the reaction Al(CH3)3* → Al(CH3)2* + CH3* on Al/Ni-terminated NiAl(110) precovered with 1.8 (Cp) per nm², 1.64 nm² cell by optB88-vdW//rev-vdW-DF2 (remark: the same calculation in rev-vdW-DF2 missed its lab check on clean surfaces' barriers; the clean surface's cell may differ in width) → ΔE$_{TS}$ relative to the clean surface (gas-phase reference for both) 0.07 eV
reaction Ru(PhEt)(chd)* → Ru(cyclo[C(CHCH3)CHCHCHCHCH])(chd)* + H* on Ru(0001) precovered with 3.8 NH per nm², 1.59 nm² cell, PhEt: ethylbenzene, chd: 1,3-cyclohexadiene by RPBE//rev-vdW-DF2 → ΔE$_{TS}$ relative to the clean surface (gas-phase reference for both) 0.90 eV
reaction Ir(EtCp)(cod)* → Ir(cyclo[CCH2CH2CHCHCH2CH2CH])(EtCp)* + H* on Ir(111) precovered with 3.7 NH per nm², 1.61 nm² cell, cod: 1,5-cyclooctadiene by RPBE//rev-vdW-DF2 (remark: the search may have missed a lower arrangement of the layer; it binds differently on the clean surface) → ΔE$_{TS}$ relative to the clean surface (gas-phase reference for both) 0.41 eV
the reaction Rh(cod)(Cp)* → Rh(cyclo[CCHCHCHCH])(cod)* + H* on Rh(111) precovered with 10.2 H per nm², 1.57 nm² cell, cod: 1,5-cyclooctadiene by RPBE//rev-vdW-DF2 (remark: the barrier may be too high, as the path starts above the reactants' lowest state) → ΔE$_{TS}$ relative to the clean surface (gas-phase reference for both) 0.12 eV
the reaction NH3* → NH2* + H* on Mo(110) precovered with 4.5 N(CH3)2 per nm², 1.12 nm² cell by optB88-vdW//rev-vdW-DF2 (remark: the same calculation in rev-vdW-DF2 missed its lab check on clean surfaces' barriers; the barrier may be too high, as the path starts above the reactants' lowest state; the layer rearranges into a higher form than its reference, and a lower one may exist) → ΔE$_{TS}$ relative to the clean surface (gas-phase reference for both) 0.50 eV
reaction Si2H6* → 2 SiH3* on Si-terminated tetragonal MoSi2(112) precovered with 7.3 O per nm², in-plane cell area 1.24 nm² by RPBE//rev-vdW-DF2 (remark: the layer has a lower arrangement that the search missed; the surface itself rearranges; counts from the reactant's rearranged layer; may include a further rebuilding of the surface; DFT didn't follow the whole path) → ΔE$_{TS}$ relative to the clean surface (gas-phase reference for both) -0.17 eV
the reaction Si3H8* + Cl* → SiH3SiH2SiH2* + HCl* on Si-terminated C54-TiSi2(111) precovered with 10.3 Cl per nm², 1.36 nm² cell by optB88-vdW//rev-vdW-DF2 (remark: the same calculation in rev-vdW-DF2 missed its lab check on clean surfaces' barriers; the layer has a lower arrangement that the search missed; the barrier may be too high, as the path starts above the reactants' lowest state; the surface itself rearranges; may include a further rebuilding of the surface; it binds differently on the clean surface) → ΔE$_{TS}$ relative to the clean surface (gas-phase reference for both) 2.32 eV